## CoAg$_{5}$Al [I4mm]
EAM (force field) results
remark: without LO-TO splitting
highest optical phonon frequency at Γ: 248 cm⁻¹

## TiWMoSe6 [P3m1]
GFN1-xTB (tight binding) results
remark: doubtful: it relaxed to a cell whose proportions differ from the given one's by over 8%; without LO-TO splitting
highest optical phonon frequency at Γ: 293 cm⁻¹

## Hf$_{3}$PdCoAgAl$_{3}$ [P$\bar{6}$]
PET-OMat-S (machine-learned potential) results
remark: without LO-TO splitting
highest optical phonon frequency at Γ: 314 cm⁻¹

## ZrTe$_{3}$ [P4/mmm]
MACE-MPA-0 (machine-learned potential) results
remark: without LO-TO splitting
highest optical phonon frequency at Γ: 153 cm⁻¹
lab value: ZrTe3 (type B, P21/m): highest zone-centre phonon 216 cm⁻¹ (Ag diatomic stretching mode, Raman scattering)